[PBE0-D3(BJ) on r2SCAN+rVV10 geometries] amorphous Si4O5N2, reaction Si-N + HBr → Si-Br + H-N of one molecule with one Si-N bond, at one 1.73 Å bond picked as typical, with the attacked Si bonded to 3 O and 1 N, and the leaving N to 3 Si at angles of 111° and 117° to the bond (remark: the same calculation in r2SCAN+rVV10 missed its lab check on reaction energies; a learned potential made the glass; the attacked bond doesn't fully break): E(product) − E(empty glass) − E(free molecule) = 1.71 eV
[optB88-vdW//rev-vdW-DF2] *CH₃CHOH → *CH₂CHOH + *H over Pt(111) (remark: not checked against measurements): surface reaction energy ΔE, each adsorbate in its own cell = -0.05 eV